Computed values

With HSE12, we obtain for tetragonal LaNiRuGe2 [No. 119] a density of states within about 0.2 eV of the Fermi energy of 0.254 states/eV per atom.
With PBEsol+DMFT, we obtain for monoclinic Ag2Cu2CrTe4 [No. 12] (same cell size and shape as Na2Cu2CrTe4) a largest paramagnetic-state d-shell local moment at long times of 3.630 Bohr magnetons and an instantaneous d-shell moment (maximum over sites) of 3.814 Bohr magnetons.